Calculated properties

Task: estimate the harmonic transition-state theory on RPBE//rev-vdW-DF2 result for the reaction MoCp(CO)(NO)* → MoCp(CO)* + NO* on Mo(110) (remark: an earlier saddle may be higher).
Answer: log10 of the forward rate constant in s⁻¹ at 200 °C 4.4, log10 of the forward rate constant in s⁻¹ at 300 °C 5.9 and log10 of the forward rate constant in s⁻¹ at 400 °C 7.0

Q: What does r2SCAN+rVV10 give for SiH4 adsorbed on α-quartz SiO2(10-10) with 7.6 vicinal silanols per nm² (coverage 0.76 per nm², intact)?
A: The closest nonbonded contact between adsorbate Si and surface O is 3.23 Å and the largest Si-H bond length change upon adsorption is 0.002 Å.

Task: estimate the HSE06 result for P on Si's site next to a vacancy of C in 4H-SiC (P63mc) (in its lowest form at each charge) (remark: not checked against measurements).
Answer: lowest eigenvalue of the elastic dipole tensor in charge state +1, with the Fermi level at the VBM (positive for lattice expansion) -11.1 eV, middle of the three eigenvalues of the elastic dipole P, charge state q = +1, Fermi level pinned at the VBM, P > 0 for expansion -11.1 eV and elastic dipole tensor, max. principal value (q = +1, E_F at VBM, > 0 for expansion) 11.9 eV

Q: What does LAK on r2SCAN geometries give for a Ga atom (bonded to 4 O at 1.83 to 1.87 Å) in amorphous InGaZnO₄ quenched at 3 K/ps (defect-free, quenched sample 2) (remark: such values missed their lab check; a learned potential made the glass)?
A: The ⁷¹Ga quadrupole coupling constant (C_Q) is 9.7 MHz.